Compound & Symmetry & Case & Theory & Remark & Result \\
\hline
monoclinic ZrO2 & - & Al_Zr-Cl_O, charge -1, spin 1/2, on the O site with 3 Zr at a mean 2.09 Å, about C1 symmetry, nucleus: Zr with 7 O at 2.05 to 2.31 Å, 5.65 Å from the atom with the most spin & PBEsol on HSE06 geometries & hardly checked against measurements for such a metal; the orbital term is left out, and may be large; the isotropic part lacks core polarization & axial ⁹¹Zr hyperfine coupling b (A∥ = a + 2b) 0.58 MHz \\
reaction Ni(CH2CHCH2)(Cp)* → Ni(CH2CHCH2)* + (Cp)* on Ni/Si-terminated NiSi(111) precovered with 4.3 I per nm² & - & A = 1.16 nm² & harmonic transition-state theory on rev-vdW-DF2 & this method missed its lab check on clean surfaces' barriers; the layer rearranges into a higher form than its reference, and a lower one may exist; any barrier to entering the layer is left out; DFT didn't follow the whole path; may be too fast, as any rise to the separated fragments isn't counted & log10 of the reaction probability per collision from the gas (300 °C, if the layer doesn't block it) -4.4 \\
monoclinic HfO2 & P21/c & F_O-Lu_Hf, charge +1, spin 1/2, on the O site with 3 Hf at a mean 2.08 Å, about C1 symmetry, nucleus: Lu with 6 O at 2.14 to 2.38 Å and 1 F at 2.22 Å, part of the defect, 2.38 Å from the atom with the most spin & r2SCAN on HSE06 geometries & the isotropic part lacks core polarization & isotropic ¹⁷⁵Lu hyperfine coupling a -11.9 MHz; axial ¹⁷⁵Lu hyperfine coupling b (A∥ = a + 2b) 6.95 MHz \\
(NH2 + H)/GaN(10-10) (one Ga-NH2 bond per top Ga, one N-H bond per top N) & - & Cl atom (bonded to Hf; one of 2 alike) of intact adsorbed HfCl4, 1.01 nm⁻² coverage & r2SCAN ΔSCF on r2SCAN+rVV10 geometries & not checked against measurements & core-level Cl 2p3/2 binding-energy shift (relative to Cl bonded to Hf in gaseous HfCl4) -3.63 eV; initial-state part of the Cl 2p3/2 shift (relative to Cl bonded to Hf in gaseous HfCl4) -2.53 eV; final-state (screening) part of the Cl 2p3/2 shift (relative to Cl bonded to Hf in gaseous HfCl4) -1.10 eV \\
sphalerite-structure Al0.75Sc0.25N:(Mg,Si) with 2.08 at.% Mg and 2.08 at.% Si relative to all cations & - & zero stress, one Al34Sc12SiMgN48 special quasirandom structure (SQS) & LDA & not checked against measurements & energy relative to the wurtzite phase 98.7 meV per formula unit \\
Cu(cyclo[CCH2CH2CHCHCH2CH2CH])(hfac) adsorbed on Al/Cu-terminated θ-CuAl2(101) & - & hfac: hexafluoroacetylacetonate & optB88-vdW//rev-vdW-DF2 & the same calculation in rev-vdW-DF2 missed its lab check & formation energy (against Cu(s), CH4(g), H2O(g), HF(g) and H2(g)) 15.21 eV \\
the reaction HCOOH* → CHOH* + O* on Rh(211) precovered with 1.7 acac per nm² & - & 1.78 nm² cell, acac: acetylacetonate & harmonic transition-state theory on r2SCAN+rVV10//rev-vdW-DF2 & the same calculation in rev-vdW-DF2 missed its lab check on clean surfaces' barriers; any barrier to entering the layer is left out; the slab's lower magnetic state isn't used & log10 of the reaction probability per collision from the gas (300 °C, if the layer doesn't block it) -3.4 \\
the gas-phase ion-pair formation e⁻ + Ru(CO)4(NCMe) → Ru(CO)3(NCMe)⁻ (rearranged) + CO⁺ + e⁻ & - & NCMe: acetonitrile & PBE0-D3(BJ)//ωB97X-D3(BJ) & not checked against measurements & thermochemical threshold energy at 0 K 14.08 eV \\
α-cristobalite SiO2(101) with 4.9 single silanols per nm² & - & band of the antisymmetric N-C stretch of CH3 bonded to N (mixed with the rock of CH3 bonded to N; one mode per cell) at the reacting site after the step O-H* + SiMe2(NMe2)2 → O-SiMe2(NMe2)* + HNMe2, 1.6 nm² cell & rev-vdW-DF2 & the product may have lower forms & mean length of the stretching bonds 1.474 Å \\
amorphous In-Ga mixed oxide with a molar In-to-Ga ratio of 2:1 & - & O atom (neighbours In at 2.00 Å (which has 5 O), In at 2.09 Å (5 O), In at 2.13 Å (6 O)), quenched, defect-free, sample ID 7, 1 eV broadening applied, energy calibrant: measured ZnO peak & r2SCAN with half a core hole & such values missed their lab check; a learned potential made the glass & onset of the O K-edge absorption (where the cross-section reaches 0.25 Mb) 531.37 eV; centroid of the O K-edge absorption (over 528 to 548 eV) 538.63 eV; peak energy of the O K-edge absorption (1st of 2 peaks) 533.6 eV; peak energy of the O K-edge absorption (2nd of 2 peaks) 538.2 eV \\
4H-SiC & P63mc & vanadium substituting for silicon, 4H polytype, charge 0, spin 1/2, on the quasi-cubic site of Si, about Cs symmetry, nucleus: V with 4 C at 1.95 to 1.99 Å, part of the defect and with the most spin & r2SCAN on HSE06 geometries & not checked against measurements & quadrupole coupling eQVzz/h of ⁵¹V -6.59 MHz \\
anatase TiO2 with 1 Bi for Ti and 1 F for O in 16 formula units & - & lowest arrangement found, stress-free, space group P1, the ideal anatase cell's axes a ≤ b & r2SCAN+rVV10 & not checked against measurements; functionals give different space groups; the cell is polar, so this may be a frozen ferroelectric's response; includes local shifts around the defects & ionic polarization from formal charges 2.9 μC/cm² \\